With PBE0, we obtain for TaBO4 (space group I41/amd) a high-frequency dielectric constant of 4.41, a frequency of the lowest Γ-point optical mode of 169 cm^-1 and a highest phonon frequency at Γ with the non-analytical term correction of 1197 cm^-1.

Calculations on triclinic V₃Ti₃Mn₂Li₄O₁₆ (space group P1, No. 1) with HSE06, on the structure from r2SCAN+U yield a high-frequency dielectric constant of 4.55.

Calculations on rhombohedral Ca₃Ge₉B₃₆C (space group R3m, No. 160) with r2SCAN yield a high-frequency dielectric constant of 8.89, a frequency of the lowest Γ-point optical mode of 118 cm^-1, a highest phonon frequency at Γ with the non-analytical term correction of 1039 cm^-1 and a mean infrared-active phonon frequency of 215 cm^-1.

Calculations on double perovskite TaInCa₂O₆ with r2SCAN yield a high-frequency dielectric constant of 4.16, a frequency of the lowest Γ-point optical mode of 86 cm^-1, a highest phonon frequency at Γ with the non-analytical term correction of 794 cm^-1, a frequency of the softest polar mode of 95 cm^-1 and a Δn(0) of 0.99.

Calculations on Dy2O3 (space group Ia-3) with PBE0 yield a high-frequency dielectric constant of 3.58, a frequency of the lowest Γ-point optical mode of 84 cm^-1 and a highest phonon frequency at Γ with the non-analytical term correction of 610 cm^-1. Experiment gives Dy2O3 (Ia-3) an electronic permittivity of 3.42 (optical region, evaporated thin film).

Calculations on tetragonal In₃ScS₆ (space group I4₁/amd, No. 141) with r2SCAN yield a high-frequency dielectric constant of 6.43, a lowest optical phonon frequency of 40 cm^-1, a highest phonon frequency at Γ with the non-analytical term correction of 373 cm^-1, a largest principal refractive index of 2.54 and a ⟨Z*⟩(In) of 3.39 e.

With r2SCAN, we obtain for Zn2TiON2 (space group Cmc21) a high-frequency dielectric constant of 5.87, a frequency of the lowest Γ-point optical mode of 93 cm^-1, a highest phonon frequency at Γ with the non-analytical term correction of 846 cm^-1 and a mean infrared-active phonon frequency of 252 cm^-1.

With r2SCANh, we obtain for monoclinic Ga₄SrO₇ (space group C2/c, No. 15) a high-frequency dielectric constant of 2.99, a frequency of the lowest Γ-point optical mode of 76 cm^-1 and a highest phonon frequency at Γ with the non-analytical term correction of 870 cm^-1.

With HSE06, on the structure from r2SCAN+U, we obtain for monoclinic Mo₃Li₄O₈ (space group C2, No. 5) a high-frequency dielectric constant of 5.03.

With HSE06, on the structure from r2SCAN+U, we obtain for Ba3Fe3SbSi2O14 (space group P321) a high-frequency dielectric constant of 3.41.

With HSE06, we obtain for corundum-type Ta₂Mg₄O₉ a high-frequency dielectric constant of 3.47, a frequency of the lowest Γ-point optical mode of 77 cm^-1 and a highest phonon frequency at Γ with the non-analytical term correction of 830 cm^-1.

With r2SCAN, we obtain for tetragonal HgNa₂I₄ (space group I-42m, No. 121) a high-frequency dielectric constant of 3.56.

Calculations on adamite (Zn₂AsO₅H) with r2SCANh yield a high-frequency dielectric constant of 2.98, a frequency of the lowest Γ-point optical mode of 44 cm^-1 and a highest phonon frequency at Γ with the non-analytical term correction of 3794 cm^-1.

With HSEsol, we obtain for Ca2PdH4 (space group I4/mmm) a high-frequency dielectric constant of 10.65, a frequency of the lowest Γ-point optical mode of 122 cm^-1 and a highest phonon frequency at Γ with the non-analytical term correction of 1833 cm^-1.

Calculations on tetragonal Ti₄Ca₃BaO₁₂ (space group P4/mmm, No. 123) with r2SCANh yield a high-frequency dielectric constant of 5.26, a frequency of the lowest Γ-point optical mode of -136 cm^-1 and a highest phonon frequency at Γ with the non-analytical term correction of 874 cm^-1.

Calculations on orthorhombic Ga₄Bi₂O₉ (space group Pbam, No. 55) with r2SCANh yield a high-frequency dielectric constant of 4.09, a frequency of the lowest Γ-point optical mode of -20 cm^-1 and a highest phonon frequency at Γ with the non-analytical term correction of 892 cm^-1.

Calculations on tetragonal Al₂GeTe (space group I-42d, No. 122) with HSEsol yield a high-frequency dielectric constant of 9.88, a frequency of the lowest Γ-point optical mode of 74 cm^-1 and a highest phonon frequency at Γ with the non-analytical term correction of 410 cm^-1.

With HSE06, we obtain for K2TeO3 (space group P-3) a high-frequency dielectric constant of 2.57, a frequency of the lowest Γ-point optical mode of 66 cm^-1 and a highest phonon frequency at Γ with the non-analytical term correction of 792 cm^-1.

With PBEsol+U, on the structure from r2SCAN+U, we obtain for In3VO6 (space group Ia-3) a high-frequency dielectric constant of 5.07.

With r2SCAN, we obtain for orthorhombic Sn₂Zn₂SbP₃ (space group P222₁, No. 17) a high-frequency dielectric constant of 12.84, a frequency of the lowest Γ-point optical mode of 56 cm^-1, a highest phonon frequency at Γ with the non-analytical term correction of 330 cm^-1, a frequency of the softest polar mode of 290 cm^-1 and a Δn(0) of 0.0372.

Calculations on monoclinic AlCs₃O₃ (space group P2₁/c, No. 14) with r2SCAN0 yield a high-frequency dielectric constant of 2.87, a frequency of the lowest Γ-point optical mode of 24 cm^-1 and a highest phonon frequency at Γ with the non-analytical term correction of 807 cm^-1.

With HSE06, we obtain for CsNaTiO3 (space group Cmcm) a high-frequency dielectric constant of 3.22, a frequency of the lowest Γ-point optical mode of 40 cm^-1 and a highest phonon frequency at Γ with the non-analytical term correction of 865 cm^-1.

With r2SCAN, we obtain for monoclinic HgMg₂Te₃ (space group Cc, No. 9) a high-frequency dielectric constant of 6.59.

With r2SCANh, we obtain for marcasite-type RuTe₂ a high-frequency dielectric constant of 15.38, a frequency of the lowest Γ-point optical mode of 109 cm^-1 and a highest phonon frequency at Γ with the non-analytical term correction of 276 cm^-1.